DFT results

a-SiCN:H (39 at.% H, Si36N22C28H54), reaction Si-H + HF → Si-F + H2 of one molecule with one Si-H bond, at one 1.47 Å bond picked as typical, with the attacked Si bonded to 1 H and 3 N, and the leaving H to 1 Si by transition-state theory on r²SCAN+rVV10 (remark: not checked against measurements; the glass is a bond-switching model; no tunnelling or back reaction) → base-10 logarithm of the ZPE-inclusive rate prefactor in s⁻¹ at 25 °C 13.8, log10 of the first-order rate constant in s⁻¹ at 400 °C for a molecule adjacent to the bond 1.1, log10 per-bond rate (s⁻¹, equilibrated with 1 bar of gas, 400 °C) -2.5, base-10 logarithm of the ZPE-inclusive rate prefactor in s⁻¹ at 400 °C 13.1, log10 of the first-order rate constant in s⁻¹ at 900 °C for a molecule adjacent to the bond 6.0, log10 per-bond rate (s⁻¹, equilibrated with 1 bar of gas, 900 °C) 1.1
bare W(110), reaction MoCl5 → MoCl4* + Cl* at a full inhibitor layer of tris(dimethylamino)(methyl)silane (bound by SiMe(NMe2)3 → SiC5H15N2* + C2H6N*; 1.3 per nm²), 1.48 nm² cell, gas at 10 Pa by transition-state theory on rev-vdW-DF2//r²SCAN+rVV10 (remark: not checked against measurements; the inhibitors move aside, over an unknown barrier; the product can fall back, so it assumes a further step that takes 1 s; with estimated vibrations) → log10 of the site-normalized net reaction rate in s⁻¹ at 250 °C, with competing channels neglected -1.2, log10 of the site-normalized net reaction rate in s⁻¹ at 400 °C, with competing channels neglected -0.7, log10 of the site-normalized net reaction rate in s⁻¹ at 550 °C, with competing channels neglected -0.4